With r2SCAN+rVV10, we obtain for tetragonal (P42/nmc) HfO2 doped with Sr on 3.12% of the cation sites, with compensating vacancies on 1.56% and uncompensated vacancies on 3.12% of the O sites (unstressed, disorder represented by a single Hf31SrO61 quasirandom cell) (remark: the tetragonal cell is distorted, and is tetragonal only on average) an average QTAIM atomic charge of Sr of 1.60 e, an average QTAIM atomic charge of Hf of 2.65 e and an average QTAIM atomic charge of O of -1.37 e.